* orthorhombic Zr₃Mo₁₃ (Amm2), at the lattice parameters of V₃Mo₁₃: r2SCAN+SOC calculated band gap 0.00 eV
* orthorhombic Br (Cmce): r2SCAN+D3(BJ) (remark: doubtful) calculated band gap 1.65 eV